BiBr₂Cl (C2/m, No. 12) was studied in HSE06, where its theoretical band gap equals 3.62 eV.
MgPo₂ (P4₂/mnm, No. 136) was studied in rev-vdW-DF2, where its theoretical band gap equals 0.00 eV.